{"compound": "an α-In2Se3-type monolayer of Ga2SSe2 (Se-Ga-S-Ga-Se from the bottom)", "system": "uniform polarization reversal at fixed lattice, starting with the fourfold metal below and sixfold above, s is the path length over all atoms", "method": "r2SCAN+rVV10", "remark": "not checked against measurements", "signed height of the middle anion over the average metal z at s = 2.27 Å [Å]": 0.00}